DFT results

monoclinic CuSO4 (P21/m) by r²SCAN+D3(BJ) (remark: not the ground state; doubtful) → hole mass (harmonic mean over directions) 2.917 m_e
monoclinic Tl2TiCl2Br4 (C2/m) by hybrid DFT (HSE06) (remark: doubtful) → hole mass (harmonic mean over directions) 0.932 m_e
MgZnSiO4 (Cm) by LAK → hole mass (harmonic mean over directions) 3.149 m_e
Al2Ga4Te3S3 (Cm) by DFT (LDA) → hole mass (harmonic mean over directions) 0.472 m_e
rhombohedral SrMgSe2 (R-3m) by r²SCAN+SOC → hole mass (harmonic mean over directions) 0.416 m_e
MgZn4S4Te (R3m) by r²SCAN+rVV10+SOC → hole mass (harmonic mean over directions) 0.289 m_e
RhAsP (P21/c) by DFT (LDA) → hole mass (harmonic mean over directions) 0.233 m_e
Ba5Bi2O2 (C2/m) by DFT (r2SCAN) (remark: doubtful) → hole mass (harmonic mean over directions) 1.254 m_e